Compound; Space group; Functional; Calculated minimum direct band gap [eV]
Rb3BaIO6; R-3c; DFT-HSE06; 3.63